trigonal Pt7Co2 (space group P-31m, no. 162) by LDA (VWN) → calculated energy band gap 0.00 eV